## Pt (platinum) (Fm-3m), step along [010] on the (100) surface, obtained from the unreconstructed stepped (501) surface with single-layer steps and 9.8 Å terraces
LDA on rescaled PBEsol geometries results
remark: the same calculation in r2SCAN+rVV10 missed its lab check
step formation energy E_step per unit cell along the step: 268 meV
step formation energy β per unit length: 68.7 meV/Å

## Ni (nickel) (Fm-3m), A step (close-packed, with a square microfacet) on the (111) surface, obtained from the unreconstructed stepped (335) surface with single-layer steps and 7.8 Å terraces
LDA on rescaled PBEsol geometries results
remark: the same calculation in r2SCAN+rVV10 missed its lab check
step formation energy E_step per unit cell along the step: 468 meV
step formation energy β per unit length: 193.4 meV/Å

## Ir (iridium) (Fm-3m), step along [1-10] on the (110) surface, obtained from the unreconstructed stepped (5 5 -1) surface with single-layer steps and 9.6 Å terraces
GGA-PBEsol results
remark: the same calculation in r2SCAN+rVV10 missed its lab check; not converged with the slab's thickness or the k-mesh; the unreconstructed terrace may be unstable against steps
step formation energy E_step per unit cell along the step: -109 meV
step formation energy β per unit length: -40.1 meV/Å

## TiN (Fm-3m), A step (close-packed, with a square microfacet) on the Ti-ended (111) surface, unreconstructed, one layer high, from the vicinal (223) surface with terraces 12.0 Å wide, lowest-energy edge termination in PBEsol at midway chemical potentials, whose least coordinated atom is N with 3 neighbours, with 1.3 more N atoms per period than the crystal and its terraces would have
r²SCAN+rVV10 on rescaled PBEsol geometries results
remark: this method missed its lab check; a single point with large forces left, so relaxing it would change the energy; run without spin, though a magnetic state lies lower; the unreconstructed terrace may be unstable against steps
step formation energy per period at chemical potentials midway between the elemental limits: -995 meV
formation energy per unit length of step edge (chemical potentials centered between the pure-element bounds): -332.3 meV/Å
step formation energy per period in the Ti-rich limit (μ_Ti of pure Ti): 1732 meV
step formation energy per period in the N-rich limit (μ_N of pure N): -3722 meV